DFT results

formula  space group  system  functional  result
intermetallic CeIrPt  Imma  -  r²SCAN+SOC  density of states within about 0.2 eV of the Fermi level 1.390 states/eV per atom
Y$_2$GaSi$_2$ (yttrium gallium silicide)  Immm  -  optB88-vdW  density of states within about 0.2 eV of the Fermi level 0.485 states/eV per atom
SnSi$_4$C  Imm2  at a pressure of 4 GPa  DFT (r2SCAN)  density of states within about 0.2 eV of the Fermi level 0.136 states/eV per atom
In4NAs3  P3m1  -  HISS  density of states within about 0.2 eV of the Fermi level 0.033 states/eV per atom
intermetallic AuAg$_2$  C2/m  -  OFR2  density of states within about 0.2 eV of the Fermi level 0.257 states/eV per atom
WPtCd  P4/nmm  -1.5% biaxial strain in the (001) plane  hybrid DFT (HSE06)  density of states within about 0.2 eV of the Fermi level 0.306 states/eV per atom; energy relative to the unstrained cell 10.82 meV/atom; mean in-plane stress, positive in tension -7.106 GPa
ordered Zn$_{0.75}$Cd$_{0.25}$  Pm$\bar{3}$m  -  N12-SX  density of states within about 0.2 eV of the Fermi level 0.296 states/eV per atom
YTaGe (yttrium tantalum germanide)  P4/nmm  -  HISS+SOC  density of states within about 0.2 eV of the Fermi level 0.781 states/eV per atom